compound; case; method; remark; result
clean (0001) facet of Ru; (diethylamino)trimethylsilane adsorbed, in-plane cell area 1.01 nm², pressure of the gas 10 Pa; transition-state theory on rev-vdW-DF2//r2SCAN+rVV10; this method missed its lab check on desorption; log10 of the equilibrium fractional coverage by the intact molecule at 250 °C, ignoring reactions -5.4
amorphous HfO₂ with 6.7 OH/nm²; "MoCl5 adsorbed on a full inhibitor layer of aniline (bound by aniline + OH* → C6H6N* + H2O; 4.2 per nm²), less one molecule per cell,, in-plane cell area 1.19 nm², pressure of the gas 10 Pa"; transition-state theory on optB88-vdW//r2SCAN+rVV10; "not checked against measurements; one patch of a glass that a learned potential made; with estimated vibrations"; log10 of the equilibrium fractional coverage by the intact molecule at 400 °C, ignoring reactions -3.6
clean (110) facet of W; "HfI4 adsorbed on a full inhibitor layer of acetic acid (bound by AcOH → C2H3O2* + ½ H2; 7.4 per nm²), in-plane cell area 1.48 nm², pressure of the gas 10 Pa"; transition-state theory on optB88-vdW//r2SCAN+rVV10; "not checked against measurements; with estimated vibrations"; log10 of the equilibrium fractional coverage by the intact molecule at 250 °C, ignoring reactions -8.8
clean (111) facet of Cu; HfI4 adsorbed, in-plane cell area 0.88 nm², pressure of the gas 10 Pa; transition-state theory on optB88-vdW//r2SCAN+rVV10; not checked against measurements; log10 of the equilibrium fractional coverage by the intact molecule at 250 °C, ignoring reactions 0.0
a-Si₃N₄ with an areal density of 4.3 per nm² for NH₂ and 4.3 per nm² for NH; "tricarbonyl(trimethylenemethane)ruthenium adsorbed on a full inhibitor layer of acetylacetone (enol) (bound by Hacac + NH2* → C5H7O2* + NH3; 3.4 per nm²), less one molecule per cell,, in-plane cell area 1.16 nm², pressure of the gas 10 Pa"; transition-state theory on r2SCAN+rVV10; "not checked against measurements; one patch of a glass that a learned potential made; the slab has a lower form; with estimated vibrations"; log10 of the equilibrium fractional coverage by the intact molecule at 250 °C, ignoring reactions -8.1
amorphous Al₂O₃ with 7.2 OH/nm²; "isopropoxodimethylaluminium adsorbed on a full inhibitor layer of acetylacetone (enol) (bound by Hacac + OH* → C5H7O2* + H2O; 3.6 per nm²), less one molecule per cell,, in-plane cell area 1.11 nm², pressure of the gas 10 Pa"; transition-state theory on optB88-vdW//r2SCAN+rVV10; "not checked against measurements; a better pose may have been missed; one patch of a glass that a learned potential made; the slab has a lower form; with estimated vibrations"; log10 of the equilibrium fractional coverage by the intact molecule at 250 °C, ignoring reactions -3.9
clean (110) facet of Mo; "bis(ethylbenzene)molybdenum adsorbed on a full inhibitor layer of trimethoxy(propyl)silane (bound by Si(nPr)(OMe)3 → SiC5H13O2* + CH2O* + ½ H2; 2.0 per nm²), in-plane cell area 1.54 nm², pressure of the gas 10 Pa"; transition-state theory on optB88-vdW//r2SCAN+rVV10; "not checked against measurements; with estimated vibrations"; log10 of the equilibrium fractional coverage by the intact molecule at 250 °C, ignoring reactions -4.8
non-crystalline RuO₂ skin on Ru(0001) carrying 3.8 OH groups per nm² (native oxide of ruthenium, modelled); bis(dimethylamino)dimethylsilane adsorbed, in-plane cell area 1.57 nm², pressure of the gas 10 Pa; transition-state theory on optB88-vdW//r2SCAN+rVV10; "not checked against measurements; includes a change of the surface's moments; includes a rearrangement of the surface; its electronic state is in doubt; one patch of a glass that a learned potential made"; log10 of the equilibrium fractional coverage by the intact molecule at 250 °C, ignoring reactions -2.2